Simulation summary

1. gaseous TiCl3(NSi2H6), name: trichloro(disilylamido)titanium: binary-encounter-Bethe (BEB) theory on G0W0 levels//ωB97X-D3(BJ) (remark: not checked against measurements) σ_max (total electron-impact ionization) 23.9 Å², position of the maximum in the electron ionisation cross-section 68 eV